Computed values

* (011) CsErSiS4 surface (space group P2_12_12_1), outermost layer S (out of 3 S), subsurface a half layer of Er, S, Si, 2 S (out of 3 S) and Cs: r2SCAN+rVV10 outward displacement of the outermost S atoms relative to the slab centre -0.12 Å
* chalcopyrite Ga2AsP, phosphorus-site carbon, in the growth that favours it most: r2SCAN with HSE06 band edges formation energy at the VBM for charge state 0 2.15 eV, formation energy at the VBM for charge state -1 2.18 eV
* HgCdTeSe (space group R3m), cadmium-site indium, in the growth that favours it most: r2SCAN+rVV10 with HSE06 band edges E_form (EF at midgap) -0.07 eV
* (001) SrBiSe2F surface (space group P4/nmm), outermost layer Se, subsurface Bi: r2SCAN+rVV10 outward displacement of the outermost Se atoms relative to the slab centre -0.01 Å